hybrid DFT (HSE06) run on TiGeSiO6 (Cc, #9) finished: volume per atom = 16.8 A^3/atom
r2SCAN+rVV10 run on BiCuPdO4 (C2/c) finished: volume per atom = 11.9 A^3/atom